Computed values

We ran r²SCAN on trigonal Ca$_3$S$_2$Se [P-3m1, trigonal] (-3.6% (10-10) biaxial strain) and found that its energy difference ΔE with respect to the unstrained lattice is 25.73 meV per atom and its avg. in-plane stress (+ = tension) is -4.877 GPa.

When Cs2SrPb2Se4 [C2/m] (-1% biaxial strain in the (001) plane) is calculated with r2SCAN+rVV10, the energy difference ΔE with respect to the unstrained lattice is 1.005 meV per atom and the avg. in-plane stress (+ = tension) is -0.455 GPa.

When Ba2GeO4 [I4/mmm] (+1% uniaxial strain along [001]) is calculated with MACE-MPA-0 (machine-learned potential), the energy difference ΔE with respect to the unstrained lattice is 0.580 meV per atom and the σ$_{uniaxial}$ (tensile > 0) is 1.176 GPa.

We ran DFT-LDA on cubic Pb$_3$SnIr$_2$ [Pn-3m, cubic] (+4.5% [001]/[110] shear strain) (remark: doubtful) and found that its energy difference ΔE with respect to the unstrained lattice is 1.087 meV per atom.

When rhombohedral scandium(III) iodide [R-3, rhombohedral] (+3% (0001) biaxial strain) is calculated with PET-OMat-S+D3(BJ) (machine-learned potential), the energy difference ΔE with respect to the unstrained lattice is 8.310 meV per atom and the avg. in-plane stress (+ = tension) is 1.093 GPa.

We ran PBEsol+D3(BJ) on trigonal GaSnAgF$_6$ [P3, trigonal] (-3% (0001) biaxial strain) (remark: doubtful: this method may have relaxed the cell to another structure than the given one) and found that its energy difference ΔE with respect to the unstrained lattice is 7.666 meV per atom and its avg. in-plane stress (+ = tension) is -3.390 GPa.

When hexagonal silicon(IV) oxide [P6$_3$22, hexagonal] (uniaxial [0001] strain of +0.8%) is calculated with PET-OMAD-S (machine-learned potential), the energy difference ΔE with respect to the unstrained lattice is 0.664 meV per atom and the σ$_{uniaxial}$ (tensile > 0) is 1.665 GPa.

We ran TM on orthorhombic Al$_2$GaScN$_4$ [Cmmm, orthorhombic] (uniaxial [100] strain of -0.75%) and found that its energy difference ΔE with respect to the unstrained lattice is 0.712 meV per atom and its σ$_{uniaxial}$ (tensile > 0) is -3.025 GPa.

We ran GFN1-xTB (tight binding) on bcc columbium (uniaxial [001] strain of +1.5%, laterally clamped) and found that its energy difference ΔE with respect to the unstrained lattice is 2.647 meV per atom and its σ$_{uniaxial}$ (tensile > 0) is 2.053 GPa.

When cooperite (platinous sulfide) (ε$_{biax}$ = -2.4% in the (110) plane, all other strains zero) is calculated with GGA-PBEsol, the energy difference ΔE with respect to the unstrained lattice is 27.17 meV per atom and the avg. in-plane stress (+ = tension) is -10.13 GPa.

We ran r²SCAN on trigonal Al$_2$In$_2$PAs$_3$ [P3m1, trigonal] (-1.2% (10-10) biaxial strain) and found that its energy difference ΔE with respect to the unstrained lattice is 3.156 meV per atom and its avg. in-plane stress (+ = tension) is -1.710 GPa.

When tetragonal Cd$_2$MgBeTe$_4$ [P-42m, tetragonal] (+1.6% (001) biaxial strain) is calculated with PET-OMAD-S (machine-learned potential), the energy difference ΔE with respect to the unstrained lattice is 2.113 meV per atom and the avg. in-plane stress (+ = tension) is 0.676 GPa.

We ran PET-OMat-S (machine-learned potential) on rhombohedral Al$_2$In$_3$PSb$_4$ [R3m, rhombohedral] (+3% (0001) biaxial strain) and found that its energy difference ΔE with respect to the unstrained lattice is 15.61 meV per atom and its avg. in-plane stress (+ = tension) is 2.489 GPa.

We ran GGA-PBEsol on orthorhombic CuLi$_4$NBrCl [Imm2, orthorhombic] (-0.5% (010) biaxial strain) and found that its energy difference ΔE with respect to the unstrained lattice is 0.299 meV per atom and its avg. in-plane stress (+ = tension) is -0.602 GPa.

When K2Na2OSe [P4mm] (-1.6% biaxial strain in the (100) plane) is calculated with PET-OMat-S (machine-learned potential), the energy difference ΔE with respect to the unstrained lattice is 2.161 meV per atom and the avg. in-plane stress (+ = tension) is -0.940 GPa.

When tetragonal HfBa$_2$S$_2$Se$_2$ [I4/mmm, tetragonal] (ε$_{biax}$ = +2.4% in the (001) plane, all other strains zero) is calculated with GGA-PBEsol, the energy difference ΔE with respect to the unstrained lattice is 14.62 meV per atom and the avg. in-plane stress (+ = tension) is 3.346 GPa.